Calculated properties

NaIrS2 (No. 160) by r2SCAN meta-GGA -> enthalpy of formation -0.85 eV atom⁻¹